{"compound": "NiZn on GaSb(110)", "method": "DFT-r2SCAN", "interfacial energy [J m⁻²]": 0.83}
{"compound": "2D heterostructure W0.75Mo0.25Te2/PtSe2", "method": "r²SCAN+rVV10 with HSE06 band edges", "remark": "this method failed a lab check: barrier for holes", "band offset VBM(PtSe2) − VBM(Mo0.25W0.75Te2) [eV]": -0.872}
{"compound": "Fd-3m HfW2(100) on I-4 ZnAl2Te4(100)", "method": "r²SCAN+rVV10 with HSE06 band edges", "remark": "this method failed a lab check: a barrier's change between two metals on one substrate", "electron barrier height [eV]": 1.43, "hole barrier height [eV]": 0.76}
{"compound": "I4/mcm CoSn2(101) on Pmn21 Cu2HgSiSe4(010)", "method": "r²SCAN+rVV10 with HSE06 band edges", "remark": "this method failed a lab check: a barrier's change between two metals on one substrate", "electron barrier height [eV]": -0.04, "hole barrier height [eV]": 1.08}
{"compound": "film of Nb2O5(100) on Y3GaO6(110)", "method": "r²SCAN+rVV10 with HSE06 band edges", "band offset VBM(Nb2O5) − VBM(Y3GaO6) [eV]": -1.03, "band offset CBM(Nb2O5) − CBM(Y3GaO6) [eV]": -2.36}
{"compound": "Al3Sc(111) on NaF(110) (rock salt structure)", "method": "r²SCAN+rVV10 with HSE06 band edges", "electron barrier height [eV]": 2.13}
{"compound": "SrCaSi(100) covered by Ni3P(101)", "method": "r²SCAN+rVV10 with HSE06 band edges", "remark": "this method failed a lab check: a barrier's change between two metals on one substrate", "electron barrier height [eV]": 0.58, "hole barrier height [eV]": 0.26}
{"compound": "NaBiO3(0001) covered by In(101)", "method": "r²SCAN+rVV10 with HSE06 band edges", "remark": "this method failed a lab check: a barrier's change between two metals on one substrate", "electron barrier height [eV]": -0.35, "hole barrier height [eV]": 2.98}